First-principles data

calcium osmium iron phosphide CaOsFeP2 (space group I-4m2) by TM -> volume 15.0 Å³/atom
TiMoWO9 (space group P4mm) by r2SCAN -> volume 14.1 Å³/atom